Calculated properties

C3Pb3Sn2Ti2 (No. 156) was studied in PET-OMat-S (machine-learned potential), where its formation energy equals 1.01 eV/atom. Mg5Co9P7 (P-6) (-1% uniaxial strain along [0001]) was studied in DFT (PBE), where its calculated band gap equals 0.00 eV. Within DFT (PBEsol), InO4P (No. 65) is found to have a hole mass (harmonic mean over directions) of 1.473 m_e. Within DFT (PBE), GaS3Y (No. 161) (under 0.5 GPa) is found to have a hole mass (harmonic mean over directions) of 0.705 m_e.